DFT results

Compound, Space group, Functional, Result, experiment
rock-salt ScSb, Fm3̄m, r²SCAN, mass density 5.419 g/cm3; ⟨dNN⟩ 2.945 Å; length of lattice vector a 5.890 Å; ⟨d⟩ from the Sb site to its 6 NNs 2.945 Å, a = 5.86 Å (rock-salt)
L21 MnAu₂Al, -, GGA-PBEsol, mass density 12.68 g/cm3; ⟨dNN⟩ 2.725 Å; length of lattice vector a 6.293 Å; ⟨d⟩ from the Au site to its 8 NNs 2.725 Å, "a = 6.36 Å (L21, 298 K)"